DFT results

| compound | symmetry | case | theory | remark | result |
|---|---|---|---|---|---|
| gaseous Hf(NH2)(NMe2)3 | - | name: amidotris(dimethylamido)hafnium | ωB97M-V without VV10//ωB97X-D3(BJ) | not checked against measurements | orientationally averaged static electronic polarizability 23.5 Å^3 |
| amorphous InGaO_x (In/Ga = 3/1) | - | O atom (bonded to 3 In and 1 Ga; 3.09 Å from the defect) at an O vacancy holding one H (charge -1; as H on metal; the missing O was bonded to 3 In and 1 Ga; nearest metals Ga at 1.3 Å, In at 1.7 Å, In at 2.6 Å, In at 2.6 Å and In at 3.7 Å) | HSE06 on r²SCAN geometries | such values missed their lab check; a learned potential made the glass; metals trap two of the electrons, and in HSE06 such forms are almost never as stable as charge +1 | oxygen-17 quadrupolar coupling C_Q -2.71 MHz |
| gas-phase OH⁺ formation via e⁻ + YH₂(OH) → YH₂ + OH⁺ + 2e⁻ | - | - | ωB97M-V//ωB97X-D3(BJ) | not checked against measurements | thermodynamic threshold energy at 0 K 18.64 eV |
| single H atom trapped in an O vacancy in amorphous InGaZnO₄, cooled at 270 K/ps | - | defect charge +1, H bridging Zn and In at 1.69 and 1.92 Å respectively, H to nearest O 2.84 Å | DFT-r2SCAN | a learned potential made the glass; this method's wavenumbers just missed their lab check | highest harmonic vibrational frequency of H 1420 1/cm; q_Bader(H) -0.43 e |
| monoclinic HfO₂ | P2₁/c | Al-N pair (AlHf–NO), lowest formation energy configuration for each q | DFT-r2SCAN | not checked against measurements | (3+/2+) thermodynamic transition level above the valence band edge 0.73 eV; pressure coefficient of the (+3/+2) charge transition level with respect to the valence band edge -13 meV/GPa; pressure coefficient of the (+3/+2) transition level relative to the conduction band, as depth below the CBM 18 meV/GPa |
| Si(111):H with one H per top Si | - | etch step (*Si)SiH2(OH) → *Si(OH) + SiH2(g) (SiH2 leaving), surface area of 1.15 nm² per cell | r²SCAN+rVV10 | a structure isn't fully relaxed | bond length of the newly formed Si–O bond in the product state 1.66 Å |
| Zn(N(CH3)2) adsorbed on Mo(110) | - | - | rev-vdW-DF2 | - | minimum bond length from adsorbed-species zinc to surface molybdenum 2.66 Å; minimum bond length from adsorbed-species nitrogen to surface molybdenum 2.19 Å; intramolecular Zn–N bond length of the adsorbed species 2.11 Å; intramolecular C–N bond length of the adsorbed species 1.48 Å |
| amorphous In-Ga-Zn oxide (In:Ga:Zn = 4:1:1) | - | O atom (bonded to 2 In and 1 Ga; 2.79 Å from the defect) at an O vacancy holding two H (charge +2; as one H on metal and a hydroxyl; the missing O was bonded to 3 In and 1 Ga; nearest metals In at 2.2 Å, In at 2.2 Å, In at 2.3 Å, Ga at 2.4 Å and In at 3.1 Å) | LAK on r²SCAN geometries | such values missed their lab check; a learned potential made the glass | oxygen-17 quadrupolar coupling C_Q 4.50 MHz |
| khatyrkite (CuAl₂) | - | Cd replacing Cu (CdCu) | RPBE | not checked against measurements | Ω_rel 15.1 Å^3; slope of the defect formation energy versus biaxial strain in the (001) plane (tensile positive) -94 meV/%; dE_f/dε (uniaxial stress ∥ [100], tensile ε > 0) -30 meV/% |
| clean (110) surface of NiAl | - | surface Al atom (bonded to 6 Ni and 4 Al, and to Cl of the adsorbate; level with the adsorbate-free surface's top heavy atom) beside reacted Si2Cl6 (split into Cl5Si2 (on Ni) and Cl (on Al and Ni)), areal coverage of 1.08 per square nanometer | r²SCAN on r²SCAN+rVV10 geometries | other products may be lower | Bader charge on Al in the ground state 1.77 e; Bader charge of Al with the core hole (hole charge included) 0.32 e |
| amorphous GaZnO_x (Ga/Zn = 5/1) | - | O atom (neighbours Ga at 1.85 Å (which has 4 O), Zn at 1.88 Å (4 O), Zn at 1.91 Å (5 O); 5.19 Å from the defect) at an O vacancy holding one H (charge 0; as H on metal; the missing O was bonded to 3 Ga; nearest metals Ga at 1.8 Å, Ga at 1.9 Å, Ga at 2.3 Å, Ga at 2.9 Å and Ga at 3.3 Å) | LAK on r²SCAN geometries | not checked against measurements; a learned potential made the glass; this form is never the stable one in HSE06 | A_iso(¹⁷O) -77.0 MHz; principal ¹⁷O hyperfine coupling constant of smallest magnitude -63.0 MHz; principal ¹⁷O hyperfine coupling constant of intermediate magnitude -63.0 MHz; principal ¹⁷O hyperfine coupling constant of largest magnitude -106 MHz |
| tetragonal Pt₂CuAl | P4/mmm | at the r2SCAN equilibrium geometry | LAK + Boltzmann transport with a constant mean free path | not checked against measurements | Δρ_⊥/ρ_0 (orbital, averaged over three axes, Bλ = 100 T·nm) 1.7 %; Δρ_⊥/ρ_0 (orbital, averaged over three axes, Bλ = 1000 T·nm) 58 %; three-axis-averaged longitudinal orbital magnetoresistance at Bλ = 100 T·nm 0.86 %; three-axis-averaged longitudinal orbital magnetoresistance at Bλ = 1000 T·nm 22 % |
| GaF(OH)⁺ + F + 2e⁻ channel in electron ionization of gaseous GaF₂(OH) | - | - | B2GP-PLYP-D3(BJ)//ωB97X-D3(BJ) | not checked against measurements | thermodynamic threshold energy at 0 K 13.69 eV |
| gas-phase dissociative ionization e⁻ + Ru(allyl)Cl(CO)3 → Ru(allyl)(CO)3⁺ + Cl + 2 e⁻ | - | - | PBE0-D3(BJ)//ωB97X-D3(BJ) | not checked against measurements | thermodynamic threshold energy at 0 K 10.22 eV |
| Σ3 [11̄0] (774)/(558) asymmetrical tilt grain boundary in bcc tantalum | - | - | DFT-r2SCAN | this method missed its lab check; may depend on the cell's size | grain boundary energy per unit area 1.320 J/m^2; BFV (boundary free volume per unit area) 0.15 Å |
| Σ17 (334) symmetric grain boundary with tilt axis [11̄0] in fcc-Al | - | - | DFT-PBEsol | the same calculation in r2SCAN missed its lab check | grain boundary energy per unit area 0.430 J/m^2 |